Calculated properties

Q: What does TM give for Br substituting for S (site 1 of 6) in Sb2S3 (P-1) (1 in 24) (remark: doubtful: it includes the strain energy of another functional's geometry)?
A: The substitution energy E_sub is 0.37 eV.